First-principles data

Calculations on LiTiPt6 (P4/mmm, #123) with DFT (PBEsol) yield a volume of 14 Å³/atom.